cubic CaF$_{2}$, complex of sodium at the calcium position and oxygen at the fluorine position, net charge +2 e | r2SCAN meta-GGA (remark: such values missed their lab check, which had only other elements; HSE06 may give another structure) | initial-state F 1s ΔBE referenced to the defect-free host (1 atom, distance to defect center 2.0 Å, algebraic minimum over 2 nonequivalent sites at that distance) 3.70 eV | initial-state chemical shift of the fluorine 1s binding energy, referenced to the perfect lattice, for the atom with the higher value of 2 distinct kinds lying 2.0 Å from the centre of the defect 3.81 eV | ΔE$_{B}$(F 1s) w.r.t. perfect bulk (initial-state approx., 1 atom, 2.2 Å from defect center) 6.96 eV | ΔE$_{B}$(F 1s) w.r.t. perfect bulk (initial-state approx., 1 atom, 2.4 Å from defect center) 0.78 eV | initial-state F 1s core-level binding-energy shift relative to the perfect crystal, averaged over 2 atoms 3.0 Å from the defect center 0.63 eV | initial-state Ca 2p core-level binding-energy shift relative to the perfect crystal, averaged over 2 atoms 3.3 Å from the defect center 1.01 eV